Q: What does r2SCANh give for tetragonal TaW2C (I4/mmm)?
A: The net spin moment is 0.0 μB per atom.

Task: estimate the r2SCAN+D4 result for SbSCl (C2/m).
Answer: net spin moment 0.0 μB per atom

Q: What does r2SCAN+rVV10 give for tetragonal KMgBi (P4/nmm)?
A: The net spin moment is 0.0 μB per atom.

Task: estimate the DFT-HSE06 result for tetragonal NaLi2BN2 (I4/mmm).
Answer: net spin moment 0.0 μB per atom

Q: What does r2SCAN+rVV10 give for tetragonal NbO2F (P4/mmm)?
A: The net spin moment is 0.0 μB per atom.

Q: What does r2SCAN+rVV10 give for tetragonal Ca2H2Te (I4/mmm)?
A: The net spin moment is 0.0 μB per atom.

Q: What does DFT (LDA) give for orthorhombic HfGe3 (Cmcm)?
A: The net spin moment is 0.0 μB per atom.

Task: estimate the r2SCAN+rVV10 result for monoclinic AuSbS2 (P2_1).
Answer: net spin moment 0.0 μB per atom

Q: What does r2SCAN+rVV10 give for rhombohedral Sr2Mg7As6 (R-3)?
A: The net spin moment is 0.0 μB per atom.

Q: What does DFT-r2SCAN give for Sn3O4 (C2/c)?
A: The net spin moment is 0.0 μB per atom.

Task: estimate the DFT-r2SCAN result for LiHgCd2 (Cmcm).
Answer: net spin moment 0.0 μB per atom

Q: What does DFT-PBEsol give for hexagonal Hf3Mo3GeAs2 (P-62m)?
A: The net spin moment is 0.0 μB per atom.

Task: estimate the vdW-DF3-opt2 result for rhombohedral AlCl3F6 (R-3).
Answer: net spin moment 0.0 μB per atom

Task: estimate the r2SCAN+D3 result for BaN2 (P42/mnm).
Answer: net spin moment 0.3 μB per atom

Q: What does DFT-PBEsol give for tetragonal BaMgTl3 (I-4m2)?
A: The net spin moment is 0.0 μB per atom.

Task: estimate the DFT-PBEsol result for cubic LiScPdPt (F-43m).
Answer: net spin moment 0.0 μB per atom

Task: estimate the r2SCAN+rVV10 result for triclinic Ba2AgF7 (P-1).
Answer: net spin moment 0.0 μB per atom

Task: estimate the r2SCAN+rVV10 result for tetragonal CaTcSi (P4/nmm) (remark: the magnetic order is undecided).
Answer: net spin moment 0.0 μB per atom

Q: What does DFT-HSE06 give for rock-salt RbCl (Fm-3m)?
A: The net spin moment is 0.0 μB per atom.

Task: estimate the r2SCAN+rVV10 result for rhombohedral Mn2SbBr (R-3m).
Answer: net spin moment 0.0 μB per atom

Q: What does r2SCAN+D4 give for orthorhombic WO2Cl2 (Pmc2_1)?
A: The net spin moment is 0.0 μB per atom.

Q: What does DFT-PBEsol give for orthorhombic NaBaFeH7 (Pmn2_1)?
A: The net spin moment is 0.0 μB per atom.

Task: estimate the r2SCAN+rVV10 result for orthorhombic KBeB3C2 (P2_12_12_1).
Answer: net spin moment 0.0 μB per atom

Q: What does r2SCAN+D4 give for BiCdO2Cl (P21/m)?
A: The net spin moment is 0.0 μB per atom.

Task: estimate the DFT-PBEsol result for tetragonal PbBi (P4/mmm).
Answer: net spin moment 0.0 μB per atom

Task: estimate the DFT-r2SCAN result for hexagonal YTe (P6_3/mmc).
Answer: net spin moment 0.0 μB per atom

Task: estimate the r2SCAN+rVV10 result for hexagonal CsAu (P-62m).
Answer: net spin moment 0.0 μB per atom

Q: What does r2SCAN+rVV10 give for LiCaCl3 (R-3c)?
A: The net spin moment is 0.0 μB per atom.

Task: estimate the DFT-r2SCAN result for tetragonal Nd4Ti4O9Se5 (P4/mmm) (remark: 4f moments left out).
Answer: net spin moment 0.0 μB per atom

Q: What does DFT-PBE give for MgZnO2 (I41/amd)?
A: The net spin moment is 0.0 μB per atom.

Q: What does r2SCAN+rVV10 give for Zr3Bi2Sb (Cmcm)?
A: The net spin moment is 0.0 μB per atom.

Q: What does DFT-r2SCAN give for elpasolite K2NaAlH6?
A: The net spin moment is 0.0 μB per atom.